We ran r2SCAN meta-GGA on As27B26Ga (F-43m) and found that its ρ is 5.22 g/cm^3, its energy above the convex hull of competing phases is 50 meV per atom and its cohesive energy per atom is 4.55 eV/atom.